Simulation summary

When Li2NpO4 (space group Imma) is calculated with r²SCAN shifted to the HSE06 gap, the refractive index at long wavelengths is 1.96, the electronic permittivity is 3.86, the refractive index at 589 nm is 2.01, the birefringence at long wavelengths is 0.282, the birefringence at 589 nm is 0.316 and the Abbe number is 29.

When Rb3AsSe4 (space group Pnma) is calculated with r²SCAN+rVV10 shifted to the HSE06 gap, the refractive index at long wavelengths is 2.13, the electronic permittivity is 4.55, the refractive index at 589 nm is 2.33, the birefringence at long wavelengths is 0.076, the birefringence at 589 nm is 0.164 and the onset of direct absorption at 1 per μm is 2.54 eV.

We ran r²SCAN+rVV10 shifted to the HSE06 gap on BiSiTe3 (space group P-31m) and found that its refractive index at long wavelengths is 3.74, its electronic permittivity is 14.0, its refractive index at 589 nm is 5.29, its birefringence at long wavelengths is 0.264, its birefringence at 589 nm is 0.953 and its onset of direct absorption at 1 per μm is 1.55 eV.

When Mn2TeO6 (space group P4_2/mnm) is calculated with r²SCAN+U shifted to the HSE06 gap, the refractive index at long wavelengths is 2.38, the electronic permittivity is 5.67, the refractive index at 589 nm is 2.73, the birefringence at long wavelengths is 0.131, the birefringence at 589 nm is 0.035 and the onset of direct absorption at 1 per μm is 2.52 eV.

We ran r²SCAN+rVV10 shifted to the HSE06 gap on K2CeCl6 (space group C2/m) and found that its refractive index at long wavelengths is 1.76, its electronic permittivity is 3.10, its refractive index at 589 nm is 1.82, its birefringence at long wavelengths is 0.011, its birefringence at 589 nm is 0.012 and its Abbe number is 16.

We ran r²SCAN shifted to the HSE06 gap on CeMgS3 (space group P21/m) and found that its refractive index at long wavelengths is 3.25, its electronic permittivity is 10.6, its refractive index at 589 nm is 3.17, its birefringence at long wavelengths is 0.472, its birefringence at 589 nm is 0.481 and its onset of direct absorption at 1 per μm is 0.94 eV.

We ran r²SCAN+rVV10 shifted to the HSE06 gap on CsBiGeS4 (space group P2_1/c) and found that its refractive index at long wavelengths is 2.47, its electronic permittivity is 6.12, its refractive index at 589 nm is 2.66, its birefringence at long wavelengths is 0.124, its birefringence at 589 nm is 0.180 and its Abbe number is 9.4.

When C14H10Cl2N2O (space group P-1) is calculated with r²SCAN+rVV10 shifted to the HSE06 gap, the refractive index at long wavelengths is 1.78, the electronic permittivity is 3.18, the refractive index at 589 nm is 1.83, the birefringence at long wavelengths is 0.136, the birefringence at 589 nm is 0.151 and the Abbe number is 20.

When BiInS2 (space group R3m) is calculated with r²SCAN+rVV10 shifted to the HSE06 gap, the refractive index at long wavelengths is 3.79, the electronic permittivity is 14.4, the refractive index at 589 nm is 4.59, the birefringence at long wavelengths is 0.195, the birefringence at 589 nm is 0.417 and the onset of direct absorption at 1 per μm is 1.02 eV.

When Rb3BiSb2O6 (space group P-3m1) is calculated with r²SCAN shifted to the HSE06 gap+SOC, the refractive index at long wavelengths is 2.10, the electronic permittivity is 4.41, the refractive index at 589 nm is 2.31, the birefringence at long wavelengths is 0.118, the birefringence at 589 nm is 0.222 and the onset of direct absorption at 1 per μm is 1.87 eV.

When Y2NBr3 (space group C2/m) is calculated with r²SCAN+rVV10 shifted to the HSE06 gap, the refractive index at long wavelengths is 2.07, the electronic permittivity is 4.27, the refractive index at 589 nm is 2.13, the birefringence at long wavelengths is 0.057, the birefringence at 589 nm is 0.067 and the Abbe number is 22.

We ran r²SCAN shifted to the HSE06 gap on LaGaOSe2 (space group Pca21) and found that its refractive index at long wavelengths is 2.50, its electronic permittivity is 6.23, its refractive index at 589 nm is 2.65, its birefringence at long wavelengths is 0.171, its birefringence at 589 nm is 0.216 and its onset of direct absorption at 1 per μm is 3.01 eV.

We ran r²SCAN+U shifted to the HSE06 gap on yttrium chromite (YCrO3) (space group R-3c) and found that its refractive index at long wavelengths is 2.11, its electronic permittivity is 4.45, its refractive index at 589 nm is 2.15, its birefringence at long wavelengths is 0.072, its birefringence at 589 nm is 0.075 and its Abbe number is 37.

We ran r²SCAN+rVV10 shifted to the HSE06 gap on RbKP3 (space group Fmmm) and found that its refractive index at long wavelengths is 2.47, its electronic permittivity is 6.09, its refractive index at 589 nm is 3.08, its birefringence at long wavelengths is 0.715, its birefringence at 589 nm is 1.553 and its onset of direct absorption at 1 per μm is 1.68 eV.

We ran r²SCAN+rVV10 shifted to the HSE06 gap on C15H15N3O5Zn (space group P-1) and found that its refractive index at long wavelengths is 1.76, its electronic permittivity is 3.08, its refractive index at 589 nm is 1.80, its birefringence at long wavelengths is 0.330, its birefringence at 589 nm is 0.384 and its Abbe number is 22.

We ran r²SCAN+U+rVV10 shifted to the HSE06 gap on CsBiFeCl6 (space group C2) and found that its refractive index at long wavelengths is 1.79, its electronic permittivity is 3.21, its refractive index at 589 nm is 1.84, its birefringence at long wavelengths is 0.039, its birefringence at 589 nm is 0.046 and its Abbe number is 24.

When NaAgZrCl6 (space group P-31c) is calculated with r²SCAN+rVV10 shifted to the HSE06 gap, the refractive index at long wavelengths is 1.85, the electronic permittivity is 3.41, the refractive index at 589 nm is 1.89, the birefringence at long wavelengths is 0.030, the birefringence at 589 nm is 0.037 and the Abbe number is 24.

We ran r²SCAN shifted to the HSE06 gap on Sr7HfN6 (space group Pbcn) and found that its refractive index at long wavelengths is 2.36, its electronic permittivity is 5.58, its refractive index at 589 nm is 2.58, its birefringence at long wavelengths is 0.018, its birefringence at 589 nm is 0.050 and its onset of direct absorption at 1 per μm is 2.41 eV.

We ran r²SCAN+rVV10 shifted to the HSE06 gap on Cs2Rb3NaCl6 (space group C2/m) and found that its refractive index at long wavelengths is 1.57, its electronic permittivity is 2.46, its refractive index at 589 nm is 1.58, its birefringence at long wavelengths is 0.002, its birefringence at 589 nm is 0.002 and its Abbe number is 49.

When C8H12N6NiO6 (space group P21/c) is calculated with r²SCAN+rVV10 shifted to the HSE06 gap, the refractive index at long wavelengths is 1.61, the electronic permittivity is 2.59, the refractive index at 589 nm is 1.63, the birefringence at long wavelengths is 0.159, the birefringence at 589 nm is 0.167 and the Abbe number is 50.

We ran r²SCAN shifted to the HSE06 gap on lithium hydrosulfide (LiSH) (space group Pmc2_1) and found that its refractive index at long wavelengths is 1.76, its electronic permittivity is 3.08, its refractive index at 589 nm is 1.79, its birefringence at long wavelengths is 0.038, its birefringence at 589 nm is 0.036 and its Abbe number is 33.

When CsCrUS4 (space group P-1) is calculated with r²SCAN+rVV10 shifted to the HSE06 gap, the refractive index at long wavelengths is 2.63, the electronic permittivity is 6.92, the refractive index at 589 nm is 2.78, the birefringence at long wavelengths is 0.611, the birefringence at 589 nm is 1.785 and the onset of direct absorption at 1 per μm is 1.76 eV.

We ran r²SCAN shifted to the HSE06 gap on Rh3InSnS2 (space group R-3m) and found that its refractive index at long wavelengths is 5.42, its electronic permittivity is 29.4, its refractive index at 589 nm is 2.70, its birefringence at long wavelengths is 1.642, its birefringence at 589 nm is 0.533 and its onset of direct absorption at 1 per μm is 0.52 eV.

When CsCaTmBr6 (space group P312) is calculated with r²SCAN+rVV10 shifted to the HSE06 gap, the refractive index at long wavelengths is 1.69, the electronic permittivity is 2.85, the refractive index at 589 nm is 1.72, the birefringence at long wavelengths is 0.003, the birefringence at 589 nm is 0.004 and the Abbe number is 34.